Simulation summary

We ran scalar-relativistic CCSD(T) on an isolated neutral He–Ag atom pair (state: lowest found, energy reference: free atoms) (remark: not checked against measurements) and found that its interaction energy (1.3 Å apart) is 4.758 eV, its interaction energy (1.4 Å apart) is 3.197 eV, its interaction energy (1.5 Å apart) is 2.208 eV, its interaction energy (1.6 Å apart) is 1.570 eV, its interaction energy (1.8 Å apart) is 0.857 eV and its interaction energy (2 Å apart) is 0.501 eV.